Calculated properties

When the second transition state in the aqueous cleavage of the Si-O bond of Si(OH)3-OC(O)CH3 (a cluster model of deposited SiO2) by F⁻ (3 further explicit waters, etchant at 1 mol/L, associative path; at this point: Si-O breaks) is calculated with ωB97M-V/SMD//B3LYP-D4, the WBI of the Si–O bond to the leaving group is 0.24, the IAO partial charge of the central Si is 1.94 e and the IAO-derived partial atomic charge on the O being displaced is -0.67 e. When the protonolysis reaction RuH₂(PF₃)₄(g) + HCl(g) → RuHCl(PF₃)₄(g) + H₂(g) is calculated with ωB97M-V//ωB97X-D3(BJ) (ωB97X-V for some structures), the Eckart transmission coefficient for the highest-energy transition state at 100 °C is 1, the Eckart transmission coefficient for the highest-energy transition state at 200 °C is 1, the Eckart transmission coefficient for the highest-energy transition state at 300 °C is 1 and the Eckart transmission coefficient for the highest-energy transition state at 400 °C is 1. When the reaction MoH2Cp2* → MoH2(Cp)* + (Cp)* on Si-terminated tetragonal MoSi2(112) precovered with 19.4 Mo per nm² (1.65 nm² cell) is calculated with harmonic transition-state theory on optB88-vdW//rev-vdW-DF2 (remark: the same calculation in rev-vdW-DF2 missed its lab check on clean surfaces' barriers; the surface itself rearranges; may be too fast, as any rise to the separated fragments isn't counted; DFT didn't follow the whole path), the log10 γ at 300 °C, γ = reaction probability per gas-surface collision is 0.0. When the reaction Co(EtCp)2* → Co(cyclo[C(CHCH3)CHCHCHCH])(EtCp)* + H* on Si-terminated CoSi2(111) precovered with 5.4 Cl per nm² (1.49 nm² cell) is calculated with r2SCAN+rVV10//rev-vdW-DF2 (remark: the same calculation in rev-vdW-DF2 missed its lab check on clean surfaces' barriers; includes a transfer of charge that depends on the cell, and is probably overstated), the E_a from the adsorbed reactant is 1.35 eV. When the first TS of OH⁻ cleaving the Si–Ge bond of SiH₂(OH)–GeH₃, a SiGe cluster, with N(CH₃)₄⁺ present, in aqueous solution (3 further explicit waters, etchant at 1 mol/L, its parts already together, associative path; at this point: Si-O forms and H transfer) is calculated with B3LYP-D4/C-PCM, the r(Si–Ge_leaving) is 2.400 Å, the imag. freq. (abs. value) is 345 1/cm, the d(Si–O) of the forming bond is 2.154 Å and the forming bond–leaving group bond angle is 86 °. When gallium-doped ZrO₂, antipolar orthorhombic phase (Pbca), 6.25% of cation sites doped, 1.56% of oxygen sites vacant as compensation (clamped to the polar phase's (111) plane at +3% biaxial strain, in its own lowest orientation, one quasi-random Zr30Ga2O63 cell) is calculated with r2SCAN+rVV10 (remark: not checked against measurements; the polar phase is strongly distorted), the ΔE relative to the polar Pca2_1 film is 25.5 meV per formula unit. We ran harmonic transition-state theory on r2SCAN+rVV10//rev-vdW-DF2 on the reaction Ta(NH2)Cp(CO)2* → TaCp(CO)2* + NH2* on N-terminated ε-TaN(10-11) (remark: the same calculation in rev-vdW-DF2 missed its lab check on barriers; a pose with a barely broken bond is lower; further bonds break past the saddle) and found that its log10 of the backward rate constant in site⁻¹ s⁻¹ at 300 °C and unit coverages is 2.5. We ran HSE06 on r2SCAN geometries on an O atom (bonded to 3 In and 1 Ga; 3.37 Å from the defect) at an O vacancy with one H 3.0 Å away (charge -1; as H on metal; the missing O was bonded to 2 In and 1 Zn; the metals nearest to the vacant site are In at 1.4 Å, In at 2.4 Å, Zn at 2.6 Å, Ga at 3.1 Å and In at 3.7 Å) in a-InGaZnO₄ (low density, 4.75 g/cc) (remark: such values missed their lab check; a learned potential made the glass; metals trap two of the electrons, and in HSE06 such forms are almost never as stable as charge +1) and found that its ¹⁷O quadrupolar coupling constant C_Q is 2.53 MHz.